Calculated properties

r2SCAN on r2SCAN+rVV10 geometries predicts that a P atom (in C4H12N2P; bonded to 2 N, and to O of the surface) of the adsorbed product of the step O-H* + P(NMe2)3 → O-P(NMe2)2* + HNMe2 on α-cristobalite SiO2(101) surface with 4.9 single silanol groups per nm² (coverage 0.61 × 10¹⁴ cm⁻²) (remark: the product may have lower forms) has a Bader charge on P in the ground state of 2.19 e, a P Bader charge (core-hole state, incl. hole charge) of 1.84 e and a ΔN_Bader of the adsorbate (core-hole state minus ground state, overestimates charge transfer) of 0.36.